When tricarbonyl(trimethylenemethane)ruthenium adsorbed on a full inhibitor layer of pivalic acid (bound by tBuCOOH + OH* → C5H9O2* + H2O; 2.8 per nm²) on non-crystalline SiO₂ with 4.1 surface OH groups per square nanometer (surface cell area 1.45 nm², p = 10 Pa) is calculated with transition-state theory on HSE06-D3(BJ)//r²SCAN+rVV10 (remark: not checked against measurements; one patch of a glass that a learned potential made; the slab has a lower form; with estimated vibrations), the log10 of the equilibrium site occupancy (fraction of sites) by the intact molecule at 250 °C, neglecting reactions is -8.3.